{"compound": "the gas-phase dissociative ionization e⁻ + SiMe3(NEtMe) → SiMe2(NEtMe) + CH3⁺ + 2 e⁻", "method": "r²SCAN-D4//ωB97X-D3(BJ)", "remark": "not checked against measurements", "Eth (thermochemical, 0 K) [eV]": 13.67}
{"compound": "the gas-phase dissociative electron attachment e⁻ + InMe(NCO) → InMe⁻ + NCO", "method": "PBE0-D3(BJ)//ωB97X-D3(BJ)", "remark": "not checked against measurements", "Eth (thermochemical, 0 K) [eV]": 2.43}
{"compound": "reaction POI(g) + e⁻ → PI⁺(g) + O(g) + 2e⁻", "method": "B2GP-PLYP-D3(BJ)//ωB97X-D3(BJ)", "remark": "not checked against measurements", "Eth (thermochemical, 0 K) [eV]": 14.78}
{"compound": "the gas-phase dissociative electron attachment e⁻ + ZnH(NEtMe) → ZnH + NEtMe⁻", "method": "r²SCAN-D4//ωB97X-D3(BJ)", "remark": "not checked against measurements", "Eth (thermochemical, 0 K) [eV]": 2.30}
{"compound": "dissociative attachment of a free electron to SnBrI3 (gas phase, products SnI3⁻ and Br)", "method": "PBE0-D3(BJ)//ωB97X-D3(BJ)", "remark": "not checked against measurements", "Eth (thermochemical, 0 K) [eV]": -0.97}
{"compound": "the gas-phase dissociative electron attachment e⁻ + SnHMe3 → SnMe3⁻ + H", "method": "B2GP-PLYP-D3(BJ)//ωB97X-D3(BJ)", "remark": "not checked against measurements", "Eth (thermochemical, 0 K) [eV]": 1.60}
{"compound": "the gas-phase dissociative ionization e⁻ + InH(NMe3) → InH + NMe3⁺ + 2 e⁻", "method": "ωB97M-V//ωB97X-D3(BJ)", "remark": "not checked against measurements", "Eth (thermochemical, 0 K) [eV]": 8.24}
{"compound": "gas-phase electron-impact dissociative ionization GaBr2I + e⁻ → Br⁺ + GaBrI + 2e⁻", "method": "r²SCAN-D4//ωB97X-D3(BJ)", "remark": "not checked against measurements", "Eth (thermochemical, 0 K) [eV]": 15.24}